Computed values

Task: estimate the rev-vdW-DF2 result for VFeBr6 in R3 (remark: not the ground state).
Answer: volume per atom 26.4 Å³ per atom

Q: What does GGA-PBE give for a (100) thin film of ZrTiSi2 (thickness ≈ 8 Å, indices referred to the ordered cell, V substituted for the outermost Ti)?
A: The net magnetic moment μ is 0.17 μB per atom.

Task: estimate the PET-OMat-S (machine-learned potential) result for InGaSc4N6 in Cm, #8.
Answer: volume per atom 13.5 Å³ per atom

Q: What does GGA-PBEsol give for the (001) surface of tetragonal scheelite BiVO4 in I41/a (8.7 Å film)?
A: The calculated Eg (direct) is 1.999 eV.